When a 2D sheet of SnCdS$_{3}$ in R3m, #160 (1 layer) is calculated with PBE+D3(BJ), the mean nearest-neighbour distance is 2.554 Å, the vertical distance between the top and bottom atoms is 6.197 Å and the a-axis length is 3.820 Å.

When a 2D sheet of W$_{4}$Te$_{5}$Se$_{3}$ is calculated with DFT-LDA, the ΔE$_{mix}$ vs. isostructural 2D WTe$_{2}$ and 2D WSe$_{2}$ is -1.312 meV/atom.